Computed values

Within r²SCAN, Ni2Ga3 (space group P-3m1) (+2% biaxial strain in the (0001) plane) is found to have a density of states within about 0.2 eV of the Fermi level of 0.275 states/eV per atom, a Drude plasma energy (mean over directions) of 5.407 eV, a Drude plasma energy (in the basal plane) of 5.794 eV, a Drude plasma energy (along c) of 4.536 eV, a resistivity times mean free path, ρλ (mean over directions) of 13.69 10⁻¹⁶ Ω m² and a resistivity times mean free path, ρλ (in the basal plane) of 12.02 10⁻¹⁶ Ω m².
Within GGA-PBE, VNbCN (space group Pmm2) (cell parameters taken from TaNbCN) is found to have a density of states within about 0.2 eV of the Fermi level of 0.833 states/eV per atom and a mean Fermi velocity of 2.303 10⁵ m/s.
MoRu₃ (space group P6̄m2) was studied in GGA-PBEsol, where its density of states within about 0.2 eV of the Fermi level equals 0.940 states/eV per atom, its mean Fermi velocity equals 4.817 10⁵ m/s, its Drude plasma energy (mean over directions) equals 7.057 eV, its Drude plasma energy (in the basal plane) equals 7.327 eV, its Drude plasma energy (along c) equals 6.483 eV and its resistivity times mean free path, ρλ (mean over directions) equals 5.540 10⁻¹⁶ Ω m².
ThCr2Si2-type LaIr₂Si₂ was studied in r²SCAN, where its density of states within about 0.2 eV of the Fermi level equals 0.342 states/eV per atom.
Within vdW-DF2, L12 TaIr₃ is found to have a density of states within about 0.2 eV of the Fermi level of 0.355 states/eV per atom and a mean Fermi velocity of 6.375 10⁵ m/s.
Within optB86b-vdW, NaZnSb (space group P4/nmm) (at 1 GPa) is found to have a density of states within about 0.2 eV of the Fermi level of 0.107 states/eV per atom.
Within GGA-PBE, TaWNb2 (space group Fm-3m) (on the lattice of TaWMo2) is found to have a density of states within about 0.2 eV of the Fermi level of 0.907 states/eV per atom and a mean Fermi velocity of 6.937 10⁵ m/s.
Heusler ScPd2Sn (space group Fm-3m) was studied in MS2, where its density of states within about 0.2 eV of the Fermi level equals 0.446 states/eV per atom and its mean Fermi velocity equals 5.340 10⁵ m/s.
CsCl-type PdCu (biaxial ε_∥ = -1.5%, (110) plane) was studied in GGA-PBE (remark: doubtful), where its density of states within about 0.2 eV of the Fermi level equals 0.668 states/eV per atom and its mean in-plane stress, positive in tension equals -4.605 GPa.
FeB-type ZrSi was studied in GGA-PBEsol, where its density of states within about 0.2 eV of the Fermi level equals 0.269 states/eV per atom, its shear modulus (Hill average) equals 99.16 GPa, its Young's modulus (Hill average) equals 244.3 GPa, its Poisson's ratio (Hill average) equals 0.232, its longitudinal speed of sound in a polycrystal equals 7.046 km/s and its transverse speed of sound in a polycrystal equals 4.163 km/s.
Within GGA-PBE, AgCuSn₂ (space group Pmm2) (cell parameters taken from AgCuAl₂) is found to have a density of states within about 0.2 eV of the Fermi level of 0.333 states/eV per atom.
Within GGA-PBEsol, hcp Tc (space group P63/mmc) is found to have a density of states within about 0.2 eV of the Fermi level of 0.970 states/eV per atom, a mean Fermi velocity of 5.174 10⁵ m/s, a shear modulus (Hill average) of 153.9 GPa, a Young's modulus (Hill average) of 399.6 GPa, an elastic constant C11 of 534.7 GPa and an elastic constant C12 of 245.9 GPa. In experiments on it, the shear modulus is 123 GPa (hcp, polycrystal, 298 K) and the Young's modulus is 322 GPa (hcp).
tetragonal YC₂ (space group I4/mmm) (-2% [001] uniaxial strain) was studied in GGA-PBE, where its density of states within about 0.2 eV of the Fermi level equals 0.243 states/eV per atom, its mean Fermi velocity equals 9.806 10⁵ m/s, its energy relative to the unstrained cell equals 8.744 meV/atom and its uniaxial stress, positive in tension equals -10.63 GPa.
VCd₃ (space group I4/mmm) was studied in PW91, where its density of states within about 0.2 eV of the Fermi level equals 0.765 states/eV per atom, its mean Fermi velocity equals 3.624 10⁵ m/s, its spin polarisation near the Fermi level equals 41.15 % and its largest spin moment on one atom equals 3.189 μB.
CaPd2Si2 (space group I4/mmm) (on the lattice of CaPd2As2) was studied in GGA-PBEsol, where its density of states within about 0.2 eV of the Fermi level equals 0.525 states/eV per atom.
LaAs (space group Fm-3m) (on the lattice of LaP) was studied in r²SCAN (remark: doubtful), where its density of states within about 0.2 eV of the Fermi level equals 0.050 states/eV per atom.
Within r²SCAN, ε-ZrH₂ (-2.4% [100] uniaxial strain) is found to have a density of states within about 0.2 eV of the Fermi level of 0.235 states/eV per atom, a mean Fermi velocity of 3.996 10⁵ m/s, a Drude plasma energy (mean over directions) of 3.678 eV, a resistivity times mean free path, ρλ (mean over directions) of 18.30 10⁻¹⁶ Ω m², an energy relative to the unstrained cell of 2.502 meV/atom and a uniaxial stress, positive in tension of -3.148 GPa.
Within PBE+SOC, NbAl (space group P-3m1) is found to have a density of states within about 0.2 eV of the Fermi level of 0.701 states/eV per atom and a mean Fermi velocity of 3.986 10⁵ m/s.
Within r²SCAN, TaMoN (space group P3m1) is found to have a density of states within about 0.2 eV of the Fermi level of 0.593 states/eV per atom, a mean Fermi velocity of 5.805 10⁵ m/s, a shear modulus (Hill average) of 91.15 GPa, a Young's modulus (Hill average) of 247.2 GPa, an elastic constant C11 of 408.1 GPa and an elastic constant C12 of 158.3 GPa.
Within LDA, LiMgPdSn (space group F4̄3m) is found to have a density of states within about 0.2 eV of the Fermi level of 0.260 states/eV per atom and a mean Fermi velocity of 9.875 10⁵ m/s.
Within GGA-PBE, NbRuRhAl (space group P4mm) is found to have a density of states within about 0.2 eV of the Fermi level of 0.650 states/eV per atom and a mean Fermi velocity of 4.056 10⁵ m/s.
Within GGA-PBE, WMoGeSi (space group P3m1) is found to have a density of states within about 0.2 eV of the Fermi level of 0.354 states/eV per atom and a mean Fermi velocity of 4.184 10⁵ m/s.
Within r²SCAN, TiIn2 (space group I4/mmm) (remark: doubtful) is found to have a density of states within about 0.2 eV of the Fermi level of 0.414 states/eV per atom.
ZrHf₂C₃ (space group P3̄m1) (cell parameters taken from ZrTa₂C₃) was studied in r²SCAN, where its density of states within about 0.2 eV of the Fermi level equals 0.121 states/eV per atom.